Crystal; Space group; Case; Method; Remark; Result
La₂Ni₂In; #127; (1 0 0) surface, 3.8 Å slab; GGA-PBE; doubtful; D(E) averaged from about 0.2 eV below to about 0.2 eV above EF 0.739 states/eV per atom
Mn₂Sb; #129; (1 0 0) surface, 3.9 Å slab; GGA-PBEsol; "not the ground state; doubtful"; "D(E) averaged from about 0.2 eV below to about 0.2 eV above EF 0.874 states/eV per atom; spin polarization near EF -43.98 %"
LaRhGe₃; #107; (1 0 0) surface, 6.6 Å slab; LDA+SOC; -; D(E) averaged from about 0.2 eV below to about 0.2 eV above EF 0.387 states/eV per atom
WMoSi4; Cmmm; (100) surface, 6.8 Å film; GGA-PBE; -; D(E) averaged from about 0.2 eV below to about 0.2 eV above EF 0.670 states/eV per atom
RuNi; R-3m; (11-20) surface, 5.2 Å film; GGA-PBE; -; D(E) averaged from about 0.2 eV below to about 0.2 eV above EF 2.163 states/eV per atom
ZrSeTe; #156; -; LDA; -; "D(E) averaged from about 0.2 eV below to about 0.2 eV above EF 0.268 states/eV per atom; mean magnitude of the group velocity on the Fermi surface 4.249 10⁵ m/s"
TiS; P63/mmc; -; PBE+rVV10L; -; D(E) averaged from about 0.2 eV below to about 0.2 eV above EF 0.620 states/eV per atom
PbSiGe2; Pmn21; (100) surface, 6.3 Å film; GGA-PBE; doubtful; D(E) averaged from about 0.2 eV below to about 0.2 eV above EF 0.259 states/eV per atom
MnZn; #221; (1 1 0) surface, 12.7 Å slab; LDA; not the ground state; "D(E) averaged from about 0.2 eV below to about 0.2 eV above EF 0.853 states/eV per atom; spin polarization near EF -60.37 %; maximum spin magnetic moment on a single atom 3.110 μ_B"
RuNiGe₂; #4; (1 0 0) surface, 9.5 Å slab; GGA-PBE; -; D(E) averaged from about 0.2 eV below to about 0.2 eV above EF 0.560 states/eV per atom
B27 TiSi; -; (0 0 1) surface, 10.0 Å slab; PBE+D2; -; D(E) averaged from about 0.2 eV below to about 0.2 eV above EF 0.868 states/eV per atom
InGaPSb; #160; -; PBE+D3; -; D(E) averaged from about 0.2 eV below to about 0.2 eV above EF 0.147 states/eV per atom
InAl₃; #194; (0001) surface, 7.7 Å slab; AM05; doubtful; D(E) averaged from about 0.2 eV below to about 0.2 eV above EF 0.540 states/eV per atom
HfZrN; Pmn21; -; r²SCAN; -; D(E) averaged from about 0.2 eV below to about 0.2 eV above EF 0.407 states/eV per atom
HfTi₂N₃; #139; (1 1 0) surface, 6.5 Å slab; GGA-PBEsol; -; D(E) averaged from about 0.2 eV below to about 0.2 eV above EF 0.355 states/eV per atom
Heusler MnCo₂Sb; -; (1 1 0) surface, 4.2 Å slab; GGA-PBEsol; -; "D(E) averaged from about 0.2 eV below to about 0.2 eV above EF 1.113 states/eV per atom; spin polarization near EF -0.05 %; maximum spin magnetic moment on a single atom 3.404 μ_B"
HfC; -; (001)-oriented film, slab thickness of about 12 Å; GGA-PBEsol; -; D(E) averaged from about 0.2 eV below to about 0.2 eV above EF 0.148 states/eV per atom
Mn₂RuPtP₂; #31; (1 0 0) surface, 3.6 Å slab; GGA-PBEsol; -; "D(E) averaged from about 0.2 eV below to about 0.2 eV above EF 0.738 states/eV per atom; spin polarization near EF -5.44 %; maximum spin magnetic moment on a single atom 3.579 μ_B"
L10 NiPt; -; (1 1 0) surface, 9.5 Å slab; GGA-PBEsol; -; "D(E) averaged from about 0.2 eV below to about 0.2 eV above EF 1.609 states/eV per atom; spin polarization near EF -49.28 %; maximum spin magnetic moment on a single atom 0.757 μ_B"
B2 GaCo; Pm-3m; (110) surface, 4.1 Å film; GGA-PBEsol; doubtful; D(E) averaged from about 0.2 eV below to about 0.2 eV above EF 1.655 states/eV per atom
Ni₂Al₅; #12; (1 1 0) surface, 10.6 Å slab; GGA-PBEsol; -; D(E) averaged from about 0.2 eV below to about 0.2 eV above EF 0.448 states/eV per atom
Ti2NbCN2; Imm2; (010) surface, 4.3 Å film; GGA-PBEsol; doubtful; D(E) averaged from about 0.2 eV below to about 0.2 eV above EF 0.460 states/eV per atom
rutile VO₂; #136; (1 0 0) surface, 11.3 Å slab; r²SCAN; -; "D(E) averaged from about 0.2 eV below to about 0.2 eV above EF 0.330 states/eV per atom; spin polarization near EF 100 %; maximum spin magnetic moment on a single atom 1.351 μ_B"
AgCuS₂; #14; (0 1 0) surface, 9.5 Å slab; GGA-PBE; -; D(E) averaged from about 0.2 eV below to about 0.2 eV above EF 0.678 states/eV per atom